Crystal; Case; Functional; Remark; Isotropic ¹H hyperfine coupling [MHz]; Principal ¹H hyperfine value (smallest in size) [MHz]; Principal ¹H hyperfine value (middle in size) [MHz]; Principal ¹H hyperfine value (largest in size) [MHz]
amorphous InGaZnO4; "H atom (neighbours Zn at 1.98 Å (which has 4 O); nearest O at 2.37 and 2.39 Å) with the most spin in its sphere at interstitial H (charge 0; as H on metal; nearest metals Zn at 2.0 Å, Ga at 2.3 Å, Ga at 2.5 Å, Zn at 2.6 Å and Zn at 2.7 Å)"; LAK on r²SCAN geometries; "a learned potential made the glass; the structure isn't a minimum in HSE06; this form is never the stable one in HSE06"; 1131; 1128; 1132; 1133